compound & space group & functional & magnetic moment per atom [μB per atom] \\
\hline
SrPt₄P₆ & C2/m, #12 & DFT-r2SCAN & 0.0 \\
Hf3Zr3Os4Cd3 & I4mm & DFT-r2SCAN & 0.0 \\